Simulation summary

1. β phase of the clean GaAs(001)-c(4×4) surface, reaction HCl(g) → Cl* + H* (dissociative adsorption) at the two atoms of one dimer (bare As and bare As), dimer at the centre of its block, simulation cell of 1.28 nm²: r2SCAN+rVV10 ΔZPE‡ (transition state minus adsorbed state) -0.03 eV, zero-point correction to E_TS, with the separated reactants as the zero of energy -0.01 eV, ΔZPE_ads before reaction 0.03 eV, difference in zero-point energy between the product and the separated reactants (product minus reactants) 0.04 eV